Simulation summary

Crystal & Case & Theory & Remark & Apparent barrier (transition state vs. separated reactants) [eV] & E$_{TS}$ − E$_{IS}$, with the adsorbed state as initial state (IS) [eV] \\
\hline
clean molybdenum (110) surface & reaction [C4H7O]* + Hf(NMe2)4 → NMe2* + [C4H7O]Hf(NMe2)3* (Hf(NMe2)4 = tetrakis(dimethylamido)hafnium) at a full inhibitor layer of butanal (bound by butanal → C4H7O* + ½ H2; 5.9 per nm²), less one molecule per cell,, supercell area of 1.54 nm² & r2SCAN+rVV10 & not checked against measurements; from a constrained structure, not a true saddle & 3.16 & 3.93 \\